Simulation summary

## amorphous InGaZnO_x (In/Ga/Zn molar ratio 2/1/1), In atom (bonded to 5 O and 1 H; to 6 O without the defect; 2.02 Å from the defect) at an O vacancy holding two H (charge 0; as two H on metals; the missing O was bonded to 2 In and 2 Zn; nearest metals Zn at 2.0 Å, In at 2.1 Å, In at 2.2 Å, Zn at 2.5 Å and Zn at 3.4 Å)
r2SCAN results
remark: not checked against measurements; a learned potential made the glass; with the core hole its sign may differ
initial-state In 1s binding-energy shift (relative to its element's mean in the defect-free film): 0.62 eV
initial-state In 1s binding-energy shift (relative to the same atom without the defect): 0.55 eV

## otherwise bare RuAl(110) slab with adsorbed methanol, coverage 1.00 per nm², intact
rev-vdW-DF2 results
remark: the same calculation in r2SCAN+rVV10 missed its lab check
adsorption energy (negative if bound): -0.70 eV

## amorphous Ga-Zn oxide (Ga:Zn = 1:2), Zn atom (bonded to 4 O; 2.83 Å from the defect) at interstitial H (charge +1; as a hydroxyl; nearest metals Ga at 2.4 Å, Zn at 2.5 Å, Zn at 2.5 Å, Zn at 2.6 Å and Zn at 2.8 Å)
HSE06 on r2SCAN geometries results
remark: such values missed their lab check; a learned potential made the glass; includes a lasting rearrangement of the glass
quadrupole coupling C_Q of ⁶⁷Zn: 18.0 MHz

## Al₂O₃/GaN(0001), N atom (bonded to 3 Ga at 1.91 to 2.00 Å and 1 Al at 1.92 Å; 2.4 Å from the defect's centre; 0.7 Å into the GaN from the interface at the N face (000-1) of GaN) at interstitial H (charge -1; 2.2 Å into the GaN from the interface at the N face (000-1) of GaN) in a stack
PBEsol ΔSCF on HSE06 geometries results
remark: atoms' shifts narrowly missed their lab check; one small model of the interface; the glass has partly ordered
core-level N 1s binding-energy shift (relative to the mean line inside the GaN without the defect): -0.81 eV
initial-state part of the N 1s shift (relative to the mean line inside the GaN without the defect): -0.91 eV
final-state (screening) part of the N 1s shift (relative to the mean line inside the GaN without the defect): 0.10 eV